{"formula": "AlGa7As8", "sg": "F-43m", "case": "manganese at the aluminum position (MnAl), an ordered alloy", "xc": "HSE06", "nearest-neighbor Mn-As distance (charge state 0) [Å]": 2.49, "Mn off-site displacement, q = 0 [Å]": 0.03, "nearest-neighbor Mn-As distance (charge state -1) [Å]": 2.50, "Mn off-site displacement, q = -1 [Å]": 0.02}